DFT results

crystal & space group & system & method & remark & result \\
\hline
O3 Ti1 Tl2 & Pnma, #62 & - & perturbation theory (r2SCAN+U) & - & high-frequency dielectric constant used as input to AMSET 5.1 \\
As2 Be1 K4 & R$\bar{3}$m, #166 & - & Meep, on r2SCAN with the gap of HSE06 & - & wire-grid PER at 193 nm 12.2 dB; transmittance of the wire-grid polariser at a wavelength of 193 nm 24 % \\
Sc2GeS & I41/amd & temperature: 300 & Boltzmann equation in r2SCAN & without scattering by electrons; metallic, and in good metals electrons carry most of the heat; the lattice part leaves out scattering by electrons, so may be too high & r2SCAN BTE lattice thermal conductivity at 300 K, averaged over x, y and z 20.28 W/m·K; minimum over directions of the r2SCAN lattice thermal conductivity (LTC) at 300 K 16.77 W/m·K; r2SCAN anisotropy ratio (max/min) of the lattice thermal conductivity κ$_L$ at 300 K 1.31 \\
Zn2NiSeO6 & C2/c & - & r2SCAN+U & - & calculated density 5.75 g/cm3; formation energy with respect to competing phases 35 meV/atom \\